Simulation summary

crystal, case, method, remark, result
a-SiO2 with Si-CH3 species at an areal density of 4.1 nm⁻², "etch step (*O)3Si(CH3) + HF(g) + HF(g) → (*O)3SiF + CH4(g) + HF(g) (HF replacing CH3, with a second HF as the proton's relay), at the silicon atom originally bound to oxygen at 1.61, 1.64 and 1.66 Å and to carbon at 1.84 Å, with the 1.84 Å bond being cleaved, 1.45 nm² slab model", transition-state theory on HSE06-D3(BJ)//r2SCAN+rVV10 with a CCSD(T) cluster correction, r2SCAN+rVV10 missed its lab check on barriers; a higher saddle may lie on the way; may include the release of crowding strain; one patch of a glass that a learned potential made; one site of one small amorphous model, "log10 of the forward rate constant (s⁻¹) at 25 °C, starting from the adsorbed reactant -33.6; log10 of the forward rate constant (s⁻¹) at 250 °C, starting from the adsorbed reactant -14.4; log10 of the forward rate constant (s⁻¹) at 600 °C, starting from the adsorbed reactant -4.3"
H/Si(111) at a coverage of one H on every top-layer Si atom, "etch step (*Si)SiH3 + HF(g) + H2O(g) → *SiH + H2O(g) + SiH3F(g) (HF breaking the last Si-Si back bond, with H2O as the proton's relay), computational cell spanning 1.15 nm² in the surface plane", transition-state theory on RPBE//r2SCAN+rVV10, r2SCAN+rVV10 missed its lab check on barriers, "log10 of the forward rate constant (s⁻¹) at 25 °C, starting from the adsorbed reactant -16.3"
H/Si(001)-(2×1) surface, "reaction GeH3SiH3(g) + H* → SiH3* + GeH4(g) (exchange with a surface group; the two bonds swap partners) at a surface Ge atom next to Ge, calculated in a cell of 2.36 square nanometers", transition-state theory on rev-vdW-DF2//r2SCAN+rVV10, not checked against measurements, log_10 k(800 °C) for barrier crossing by the adsorbed reactant (k in s⁻¹) 4.1